DFT results

Within r2SCAN, the Σ53 (720)[001] symmetric tilt grain boundary in fcc Cu is found to have a nearest-neighbor Cu-Cu distance (shortest) of 2.29 angstrom. Cu substituting for Al at the (101)[010] symmetric tilt grain boundary in θ-CuAl2 (solute coverage 1.08 atoms/nm²) was studied in r2SCAN (remark: a lower structure of the clean boundary exists), where its nearest-neighbor Cu-Cu distance (shortest) equals 2.48 angstrom, its minimum Cu-Al distance equals 2.48 angstrom and its extra boundary-normal displacement of the grains compared with the clean boundary (positive = expansion) equals -0.04 angstrom.